Simulation summary

Within r²SCAN, Cu at the Σ7 (321)[-111] symmetric tilt grain boundary in bcc Mo (substituting for Mo, 2.69 solute atoms per nm²) is found to have a shortest Cu–Mo interatomic distance of 2.47 Å, a copper solute charge by Bader partitioning of -0.57 e and a grain boundary expansion relative to the clean boundary, measured along the boundary normal of -0.17 Å.